Computed values

BaAu intermetallic in Pnma, +1.5% uniaxial strain parallel to [010] by HSE06 -> computed bandgap 0.00 eV
Mn4Sr2Si3Ge in Amm2 by HSEsol -> computed bandgap 0.00 eV
PbSnIn2Au8Sb4 in Cmmm, [100], [010] shear strain component = +4.5% by r2SCAN -> computed bandgap 0.00 eV
Ca3HfTiO7 (calcium hafnium titanium oxide) in I4mm, at 12 GPa by HSE06 -> computed bandgap 3.41 eV
FeNiAl2 in P4/mmm by optB86b-vdW -> computed bandgap 0.00 eV
SnHfTeS3, 2D form by HSE06 -> computed bandgap 0.00 eV
Mg3N2 in P-3m1 by r2SCAN -> computed bandgap 2.34 eV; vs lab value: Mg3N2 (anti-bixbyite, Ia-3): band gap = 2.8 eV
antifluorite Rb2O in Fm-3m, at 1.5 GPa by DSH+SOC -> computed bandgap 4.54 eV